Computed values

ordered PbSe0.25Te0.75 in P4/mmm, #123, (110) plane strained biaxially by +3% | GGA-PBEsol | strain energy per atom 21.19 meV atom⁻¹ | average in-plane stress (tensile positive) 3.214 GPa